Computed values

DFT-r2SCAN predicts that Zn on Ga's site next to a vacancy of N in wurtzite GaN (space group P63mc) (charge 0, atom: Ga with 3 N at 1.95 to 1.96 Å, 1.9 Å from the defect) (remark: the vacancy's electrons may be shared out unevenly) has a ground-state q_Bader(Ga) of 1.21 e and a defect-induced change in the Bader charge on gallium of -0.40 e.

transition-state theory on HSE06-D3(BJ)//r2SCAN+rVV10 gives the reaction Al(CH3)3(g) → Al(CH3)2* + CH3* (dissociative adsorption) at the two atoms of one dimer (bare As and bare As) on InAs(001)-β2(2×4), clean (topmost dimer, cell area 2.96 nm²) (remark: r2SCAN+rVV10 missed its lab check on barriers) a log10 r (r in s⁻¹ per free site), from the gas phase at 1 Torr and 400 °C of -2.9, a log10 r (r in s⁻¹ per free site), from the gas phase at 1 Torr and 550 °C of -2.3, a log10 r (r in s⁻¹ per free site), from the gas phase at 1 Torr and 700 °C of -1.8, a log₁₀ of the first-order rate constant for reaction from the adsorbed state, in s⁻¹, at 400 °C of 1.8, a log₁₀ of the first-order rate constant for reaction from the adsorbed state, in s⁻¹, at 550 °C of 3.8 and a log₁₀ of the first-order rate constant for reaction from the adsorbed state, in s⁻¹, at 700 °C of 5.3.

rev-vdW-DF2 predicts that an ordered monolayer of the amine C8H19N (R-NH2 → RNH2*, R = octyl) on bare Ti(0001) (5.39 molecules per nm², 2 per cell) (remark: r2SCAN+rVV10's magnetism here may be an artefact; without spin, though the layer may be magnetic) has a number of gauche defects in the tails of 0 per cell, an average number of molecule–surface bonds of 1 per molecule and an average adsorbate–substrate bond length d(N–Ti) of 2.26 Å.

rev-vdW-DF2 predicts that CH3CH2OH* → CH3CH2O* + H* on Ru(0001) precovered with 5.9 CH3/nm² (1.02 nm² of surface per periodic cell) has an oxygen-hydrogen distance in the activated complex (bond being broken) of 1.41 Å, a magnitude of the imaginary frequency at the transition state in the rigid-slab approximation of 1108 cm^-1, a Q_ads^TS (Bader, net) of -0.39 e and a zero-point energy correction to the forward activation energy of -0.23 eV.

PBEsol ΔSCF on r2SCAN+rVV10 geometries predicts that a C atom (in C8H21HfN2; bonded to 2 H, N and C; C-N 1.46 Å, C-C 1.53 Å; one of 3 alike) of the adsorbed product of the step O-Hf(NEt2)3* → O-HfH(NEt2)2* + EtN=CHMe (earlier: Hf(NEt2)4 binds at O-H and loses NEt2 as HNEt2) on OH-terminated α-cristobalite SiO2(101) bearing 4.9 single Si–OH groups per square nanometer (coverage = 0.61/nm2) (remark: not checked against measurements; the product may have lower forms) has a core-level C 1s binding-energy shift (relative to C bonded to 2 H, N and C in gaseous Hf(NEt2)4, a mean over 8 such atoms) of -0.11 eV.

DFT-PBEsol predicts that the band of the Si-O stretch of OH bonded to Hf and Si (one mode per cell) at the reacting site before the step O-H* + O-HfCl3* → (O)2HfCl2* + HCl (earlier: HfCl4 binds at O-H and loses Cl as HCl) on dimerized Si(100)-(2×1) slab with one Si–OH and one Si–H bond per dimer (all Si–OH on the same side of the row) (cell covering 1.2 square nanometres) has a harmonic wavenumber of 702 cm^-1.

DFT-r2SCAN predicts that the (P_Si + Vac_Zr) complex in zircon (ZrSiO4) (defect charge of -1) has a net Bader charge of one silicon atom located 3.3 Å from the centre of the defect of 3.17 e, a net Bader charge of one oxygen atom located 3.6 Å from the centre of the defect of -0.84 e, a net Bader charge of one oxygen atom located 4.0 Å from the centre of the defect of -1.46 e, a net Bader charge of one zirconium atom located 4.4 Å from the centre of the defect of 2.74 e, a net Bader charge of one silicon atom located 4.4 Å from the centre of the defect of 3.17 e and a net Bader charge of one zirconium atom located 4.5 Å from the centre of the defect of 2.75 e.

RPBE//rev-vdW-DF2 gives the reaction 2 Co(s) + SiH4(g) → Co2Si(s) + 2 H2(g) (remark: not checked against measurements) an electronic contribution to the reaction energy of -1.20 eV, a free energy of reaction, ΔGr, at 200 °C and a partial pressure of 1 bar for each gas of -1.69 eV, a free energy of reaction, ΔGr, at 300 °C and a partial pressure of 1 bar for each gas of -1.78 eV and a free energy of reaction, ΔGr, at 400 °C and a partial pressure of 1 bar for each gas of -1.87 eV.